DFT results

formula	space group	case	functional	remark	result
monolayer MoSe2 with an adsorbed Ta_4 cluster	-	lowest-energy isomer identified, without surface reaction	r²SCAN+rVV10	this method missed its lab check; rests on an intact structure that is metastable against reacting with the surface	binding energy per atom relative to isolated adatoms (positive = bound) 2.50 eV; single-atom removal energy, referenced to an isolated adatom on the surface 3.78 eV; energy per metal atom referenced to the bulk phase of the metal 3.30 eV; average binding energy per atom of the supported cluster, free-atom reference (positive = bound) 5.00 eV; energy cost of dividing into two surface-bound clusters with 2 and 2 atoms 6.02 eV
(0001)-oriented β-Si3N4 capped with F and NH at respective areal densities of 6.0 and 6.0 per nm²	-	etch step (*N)2(*NH)SiF + HF(g) + HF(g) → (*N)(*NH)SiF2 + *NH + HF(g) (HF breaking the Si-N back bond (to *N), with a second HF as the proton's relay), simulation box with 1.50 nm² in-plane area	r²SCAN+rVV10	the saddle may be that of another motion	zero-point energy term ΔZPE in the reaction barrier from the adsorbed state 0.04 eV; zero-point energy correction to the TS energy with respect to the isolated reactants 0.19 eV
rhodium	#225	freestanding 1.21-nm-thick (110)-oriented thin film, slab of 9 atomic layers, ordered N adlayer (9.8 atoms/nm²) on the top surface, 300 K, transport along [001]	r²SCAN	not checked against measurements; magnetic here, unlike the bulk, perhaps spuriously; functionals differ widely on its moments	conductance per unit width in the ballistic limit (Fermi energy shifted by -0.2 eV) 18.3 G₀/nm; conductance per unit width in the ballistic limit (Fermi energy shifted by -0.1 eV) 17.7 G₀/nm; conductance per unit width in the ballistic limit (Fermi energy shifted by +0.1 eV) 16.5 G₀/nm; conductance per unit width in the ballistic limit (Fermi energy shifted by +0.2 eV) 16.1 G₀/nm
InAl3P4	#215	Ca(Al) defect, chemically ordered alloy	HSE06	not converged with the cell's size; the host's gap may be too narrow; not checked against measurements	trap level E_t − E_v (1−/0) 0.36 eV; trap depth E_c − E_t (1−/0) 2.05 eV
amorphous In-Ga oxide (In:Ga = 1:2)	-	O atom (bonded to 2 In and 2 Ga at 1.91 to 2.17 Å), defect-free, quenched sample 4	HSE06 on r²SCAN geometries	such values missed their lab check; a learned potential made the glass	nuclear quadrupole coupling constant C_Q of ¹⁷O -1.66 MHz
ZB gallium arsenide	-	nearest-neighbor V(Ga)–H(i) pair, lowest-energy configuration for each charge state	r²SCAN	-	relaxation volume of the defect with charge -2, electron chemical potential at the VBM -8.0 Å^3; relaxation volume (charge state -2, electron reservoir at the CBM) -43.5 Å^3; dE_f/dε_∥ ((001) biaxial strain, tension positive, charge state -2, E_F = E_VBM) 41 meV/%; strain sensitivity of the defect formation energy under [110] uniaxial tensile stress, signed minimum over orientations (q = -2, Fermi level at VBM) 13 meV/%; max. dE_f/dε over orientations (uniaxial stress ∥ [110], tensile ε > 0, q = -2, E_F = E_VBM) 27 meV/%
(OH + H)/Ge(100)-(2×1) (one pair on each dimer, every OH on the same side of the row)	-	etch step (*Ge)2(*GeH)Ge(OH) + HF(g) + H2O(g) → (*Ge)2GeF(OH) + *GeH2 + H2O(g) (HF breaking the Ge-Ge dimer bond, with H2O as the proton's relay), at the Ge coordinated before reaction to one O (1.80 Å) and three Ge (2.44, 2.45, 2.51 Å), the 2.51 Å bond breaking, 1.28 nm² cell	HSE06-D3(BJ)//r²SCAN+rVV10	its k-points omit Γ, so the gap may be too wide	calculated initial thin-slab band gap including surface states 1.77 eV; highest occupied level of the slab relative to the vacuum level before reaction -5.32 eV; vacuum-referenced lowest unoccupied eigenvalue of the slab prior to the step -3.55 eV; calculated thin-slab energy gap at the reaction saddle point, taking surface states into account 1.65 eV; calculated thin-slab band gap including surface states after the reaction step and removal of any gaseous product 1.86 eV; position of the slab's highest occupied electronic level after the step and loss of any gaseous product (vacuum level set to zero) -5.36 eV
Cu substituting for Si at the B20 CoSi(001)/O-terminated α-quartz SiO2(0001) coincidence interface	-	solute coverage 1 atom per 1.54 nm², 8:7 coincidence cell, 0° rotation, SiO2 strained 2.9% and 1.8%	r²SCAN	not checked against measurements; an idealized interface, with no sites tried inside the SiO2; the partner has distorted; r2SCAN probably overstates its magnetism; the host has moments that may be an artifact; the interface was relaxed in a higher electronic state; the conductor would break within itself first; the fracture surfaces are metastable; the bare oxygen-rich face may have a lower form	substitutional-solute segregation energy to the CoSi fracture surface from bulk CoSi (negative for favorable segregation) -1.41 eV
amorphous ternary oxide containing indium and zinc in a mole ratio of 1 to 5	-	Zn atom (bonded to 4 O; 2.27 Å from the defect) at interstitial H (charge -1; as a hydroxyl; nearest metals Zn at 2.3 Å, Zn at 2.3 Å, Zn at 2.5 Å, Zn at 2.5 Å and In at 2.6 Å)	r²SCAN	not checked against measurements; a learned potential made the glass; it may ionize in a larger cell; metals trap two of the electrons, and in HSE06 such forms are almost never as stable as charge +1; without the cell's charged background, about 0.2 eV higher per unit of positive charge; with the core hole its sign may differ	initial-state Zn 1s core-level binding energy shift relative to the Zn average in the defect-free film 0.25 eV; initial-state contribution to the Zn 1s binding energy shift, referenced to the same atom with no defect present 0.29 eV
reaction Ta(N(CH3)2)2* → Ta(N(CH3)2)* + N(CH3)2* on Al-terminated Al3Ta(110) precovered with 17.2 Al per nm²	-	slab area 1.4 × 10⁻¹⁴ cm² per cell	harmonic transition-state theory on rev-vdW-DF2	this method missed its lab check on clean surfaces' barriers; a lower path, on which other bonds change too, may exist	base-10 logarithm of the forward reaction rate constant in s⁻¹ at 200 °C 3.9; base-10 logarithm of the forward reaction rate constant in s⁻¹ at 300 °C 5.5; base-10 logarithm of the forward reaction rate constant in s⁻¹ at 400 °C 6.7
the reaction Ru(tmm)(CO)3* → Ru(CH2C(CH)CH2)(CO)3* + H* on Ru(10-15) precovered with 8.9 O per nm²	-	1.69 nm² cell, tmm: trimethylenemethane	rev-vdW-DF2	this method missed its lab check on clean surfaces' barriers; the layer has a lower arrangement that the search missed; the layer rearranges into a higher form than its reference, and a lower one may exist; the search may have missed a lower arrangement of the layer; the barrier may be too low, as DFT didn't follow the whole path	E_TS − E(gas-phase reactant) -1.61 eV; TS energy shift, covered minus clean surface, gas-referenced 2.45 eV
2H-molybdenum disulfide	-	Bi(S) defect	DD-RSH-CAM	this method missed its lab check on levels	configuration-coordinate crossing-point barrier for electron capture by the 0 charge state 3.25 eV
amorphous InGaZnO4 (cooled at 3 K/ps)	-	O atom (neighbours Ga at 1.88 Å (which has 4 O), Ga at 1.88 Å (5 O), In at 2.07 Å (5 O); 3.93 Å from the defect) at an O vacancy (charge 0; the missing O was bonded to 2 In, 1 Ga and 1 Zn; nearest metals Zn at 1.5 Å, In at 1.9 Å, Ga at 2.1 Å, In at 3.0 Å and Ga at 3.6 Å), 1 eV broadening, energy scale calibrated to ZnO's measured peak	LAK with a full core hole on r²SCAN geometries	not checked against measurements; a learned potential made the glass; includes a lasting rearrangement of the glass	O K-edge XANES peak height (absolute cross section, peak 1 of 2) 0.62 Mb; σ_peak (O K-edge, 2nd of 2 peaks) 1.36 Mb
amorphous ternary oxide containing indium and zinc in a mole ratio of 5 to 1	-	O atom (neighbours In at 2.07 Å (which has 5 O), In at 2.14 Å (5 O), In at 2.17 Å (6 O), In at 2.64 Å (6 O); 2.57 Å from the defect) at an O vacancy with one H 2.8 Å away (charge -1; as H on metal; the missing O was bonded to 3 In; the metals nearest to the vacant site are In at 1.5 Å, In at 1.9 Å, In at 2.3 Å, In at 2.8 Å and In at 3.4 Å)	HSE06 on r²SCAN geometries	such values missed their lab check; a learned potential made the glass; metals trap two of the electrons, and in HSE06 such forms are almost never as stable as charge +1	nuclear quadrupole coupling constant C_Q of ¹⁷O 4.63 MHz; quadrupolar asymmetry parameter η_Q 0.83
amorphous ternary oxide containing gallium and zinc in a mole ratio of 1 to 1	-	Zn atom (with a share of the trapped electrons; neighbours O at 1.85 and 2.33 Å; nearest metal Ga at 2.40 Å; 2.17 Å from the defect) at an O vacancy holding one H (charge -1; as H on metal; the missing O was bonded to 2 Ga and 1 Zn; nearest metals Ga at 1.7 Å, Ga at 2.0 Å, Zn at 2.2 Å, Ga at 3.6 Å and Ga at 3.6 Å)	LAK ΔSCF on r²SCAN geometries	not checked against measurements; a learned potential made the glass; metals trap two of the electrons; without the cell's charged background, about 0.2 eV higher per unit of positive charge	zinc 2p core-level binding energy minus its mean value in the film without defects 0.33 eV
bare copper (111) substrate	-	band of the symmetric N-C stretch of CH3 bonded to N (one mode per cell) at the reacting site after the step SiMe3(NMe2) → SiMe3* + NMe2*, computational cell 0.9 nm² in area	r²SCAN+rVV10	not checked against measurements; the product may have lower forms	out-of-plane IR intensity per cell 11 km/mol